Computed values

ordered KRu₂As₁.₅P₀.₅ (Amm2); r2SCAN meta-GGA; calculated band gap 0.00 eV
Co₃NiSi₈ (Cmmm); TPSS; density of states within about 0.4 eV of the Fermi level 0.280 states/eV per atom